Computed values

[PBEsol] MgHg2S3 (Immm, #71): K0 = 79 GPa
[PBEsol] CoNiB2 (Amm2): calculated energy band gap = 0.00 eV